Simulation summary

| crystal | space group | theory | result |
|---|---|---|---|
| Ca4Rh7As6 | No. 229 | PBE | volume 17.4 Å³ per atom |
| Mg2MnMoO6 | No. 146 | r2SCAN | net moment 0.00 μB per atom |
| CsLiMgI4 | No. 82 | r2SCAN | energy of formation -1.43 eV per atom |
| CrBrCl | I41md | r2SCAN+U | volume 26.2 Å³ per atom |
| Na2Cu4S3 | No. 162 | r2SCAN+rVV10 | net moment 0.00 μB per atom |
| KZnN | No. 139 | r2SCAN | energy of formation -0.10 eV per atom |
| TlAlCrF7 | No. 2 | HSE06 | calculated least direct gap 4.86 eV |
| RaZnTe2 | Cmc21 | HSE06 | calculated band gap 1.79 eV |